First-principles data

At the rev-vdW-DF2 level, Sr₂Ir₄ZnSn₃ [P4̄m2] shows a N(E) within ~0.4 eV of EF of 0.423 states/eV per atom. At the r2SCAN+SOC level, a rubidium dopant on a barium site in BaLaZn₂Si₂ [P3̄m1] (11.1% Rb doping) shows a N(E) within ~0.4 eV of EF of 0.422 states/eV per atom. At the DFT (PBEsol) level, CoRhCu₂Al₄ [Cmm2] shows a N(E) within ~0.4 eV of EF of 0.140 states/eV per atom and a ΔE_mix vs. Cmme RhCuAl₂ and Cmme CoCuAl₂ of 8.701 meV atom⁻¹. According to r2SCAN+D3(BJ)-ATM, hexagonal Ti₃Sn has a N(E) within ~0.4 eV of EF of 1.097 states/eV per atom. At the HISS level, Ga substituting for Zn (next to 1 Ni, 7 Rh and 6 Zn) in Rh2NiZn3 [P-3m1] (1 in 18) shows a N(E) within ~0.4 eV of EF of 0.234 states/eV per atom. At the hybrid DFT (HSE06) level, Y substituting for Sc in Sc2RhGa8 [Cmmm] (1 in 6) shows a N(E) within ~0.4 eV of EF of 0.267 states/eV per atom. According to DFT (LDA), HfZrVSe₆ [R3] (remark: doubtful) has a N(E) within ~0.4 eV of EF of 0.491 states/eV per atom. At the HLE17 level, a neutral zinc antisite on the magnesium site in MgRh₂ZnGa₂ [P3̄m1] (36 atoms per supercell) shows a N(E) within ~0.4 eV of EF of 0.420 states/eV per atom.